Calculated properties

At the GGA-PBEsol level, LiTiIrSn intermetallic (F-43m) shows a median optical excitation energy of 2.956 eV.
At the HSE06 level, the (110) facet of scandium nickel gallium germanide Sc4Ni2GaGe4 (C2/m) (3.8 Å film) (remark: doubtful: it includes the strain energy of another functional's geometry) shows a surface formation energy of 1.74 J m⁻².
According to vdW-DF2, neutral antisite gallium on the chromium sublattice (Ga_Cr) in zinc chromium gallium selenide Zn2Cr3GaSe8 (R-3m) (28-atom cell) (remark: not the ground state) has a computed gap between the highest occupied and lowest unoccupied levels of 0.096 eV.
At the PBEsol+D3(BJ) level, Pb substituting for As in lautite (CuAsS) (Pnma) (1 in 16) shows a density of states within about 0.4 eV of the Fermi energy of 0.162 states/eV per atom.
According to r²SCAN, a copper-for-titanium substitution (Cu_Ti) in NiAs-type TiS (1 in 18) has a density of states within about 0.4 eV of the Fermi energy of 0.655 states/eV per atom.
At the GGA-PBEsol level, a neutral Cu-on-In antisite in CuIn2AsTe2 (I-4m2) (30-atom cell, from the pure elements) shows an E_form of 1.06 eV.
At the r²SCAN+rVV10 level, As1 F3 Ge3 O4 (R3) shows a median optical excitation energy of 7.633 eV.
According to HSE06, the zirconium tin platinum sulfide ZrSnPt2S8 (P3m1) has a computed largest gap near E_F of 0.828 eV and a computed gap between the highest occupied and lowest unoccupied levels of 0.828 eV.
At the GGA-PBEsol level, Ni9 Sb1 Si2 (P4/mmm) shows a formation energy from the elements of -0.41 eV atom⁻¹.
At the HSE06 level, the (100) facet of Sc5Fe intermetallic (C2/m) (15.3 Å film) (remark: doubtful: it includes the strain energy of another functional's geometry) shows a surface formation energy of 1.11 J m⁻².
According to N12, the (110) surface of Y8IrZn2 (C2/m) (9.6 Å film) has a computed E_g of 0.00 eV.
According to HISS, the (100) surface of Cd5OS4 (I-4m2) (4.1 Å film) (remark: doubtful: the cells may differ in a second way, such as a distortion that only some of them made, so their differences needn't come from the stated change) has an ionization energy of 6.54 eV.
According to rVV10, a sheet of ZnMoF6 (C2/m) (1 layer) has a magnetic moment per atom of 0.25 Bohr magnetons per atom.
At the HSE06 level, Sc7 Se12 Te2 Y7 (R3) (far pair) shows a density of states within about 0.4 eV of the Fermi energy of 0.478 states/eV per atom.
According to GGA-PBEsol, La3Au2 intermetallic (Fmmm) has a mean atomic volume of 26.8 Å^3/atom.
According to LDA, the barium strontium ruthenium oxide BaSr2Ru3O9 (R3m) (remark: doubtful: it includes the strain energy of another functional's geometry) has a mixing energy relative to BaRuO3 and SrRuO3 in the R-3m structure of 4.118 meV/atom.
At the vdW-DF2 level, O substituting for N in Hf5Zr2N2 (C2/m) (1 in 8) (remark: doubtful: it includes the strain energy of another functional's geometry) shows an energy of substitution of -2.18 eV.
According to PET-OMAD-S (machine-learned potential), the (010) surface of MgIn2 (Cm) (5.0 Å film) has a surface formation energy of 0.57 J m⁻².
At the r²SCAN+rVV10 level, a neutral Fe vacancy in Sc4FeRh3 (I4/mmm) (32-atom cell, from the pure elements) (remark: doubtful: a missing or small moment may come from starting with too little spin, or none) shows an E_form of 0.00 eV.
According to PET-OMAD-S (machine-learned potential), a neutral vacant copper site (Va_Cu) (10-fold site) in SrCu12 intermetallic (C2/m) (26-atom cell, Cu-rich) has an E_form of 1.19 eV.
At the vdW-DF-cx level, a nanosheet of gallium sulfide GaS2 (P-1) (3 layers) shows a directional harmonic mean hole mass ⟨1/m_h*⟩⁻¹ of 2.212 m_e.
At the r²SCAN level, a neutral Sb interstitial in EuCuSb (P63/mmc) (24-atom cell) shows a total spin magnetic moment of the cell of 55.18 μB and a largest on-site spin moment of 6.861 μB.
At the MACE-MPA-0 (machine-learned potential) level, Bi1 C2 Sb3 Y8 (Amm2) shows a formation energy from the elements of -0.80 eV atom⁻¹.
According to r²SCAN+D3(BJ), V5Al4 (I4/mmm) has a computed E_g of 0.00 eV.
At the r²SCAN+D3(BJ)-ATM level, a neutral Cu vacancy (6-fold site) in ScCu9Al2 (C2/m) (36-atom cell, from the pure elements) (remark: doubtful: it includes the strain energy of another functional's geometry) shows an E_form of 0.52 eV.
At the optB86b-vdW level, a carbon-for-nitrogen substitution (C_N) (site 5 of 7) in hafnium zirconium titanium nitride Hf3Zr3TiN7 (I4mm) (14.3% C) shows a density of states within about 0.4 eV of the Fermi energy of 0.333 states/eV per atom.
At the GGA-PBEsol level, a gold-for-gallium substitution (Au_Ga) (2-fold site) in FeGa3 intermetallic (P42/mnm) (8.33% Au) (remark: doubtful: the moment doesn't fit the electron count, so bands are partly filled on this k-mesh) shows a total spin magnetic moment of the cell of 1.791 μB and a largest on-site spin moment of 0.945 μB.
According to vdW-DF, a hafnium-for-scandium substitution (Hf_Sc) in CrB-type ScSi (1 in 14) has a density of states within about 0.4 eV of the Fermi energy of 0.534 states/eV per atom.
According to HSE06, the (110) surface of Ti3Ni2 (P4/mmm) (6.3 Å film) (remark: doubtful) has a density of states within about 0.2 eV of the Fermi energy of 0.660 states/eV per atom.
According to r²SCAN+D4, a neutral vacant oxygen site (Va_O) (site 2 of 4) in ordered Mg0.625Zn0.375O (P2/m) (32-atom cell, from the pure elements) has an E_form of 5.91 eV.
At the HSE06 level, B substituting for C in Rb2HgC4N4 (Fd-3m) (1 in 16) shows a unit cell dimension a of 9.412 angstrom, a lattice constant c of 13.35 angstrom, a mean separation between the doped site and its nearest neighbour (NN) of 1.265 angstrom and a change in cell volume per atom of 0.222 %.
According to LDA, the (11-20) surface of BaGeAs (P-6m2) (4.6 Å film) has a density of states within about 0.2 eV of the Fermi energy of 0.465 states/eV per atom.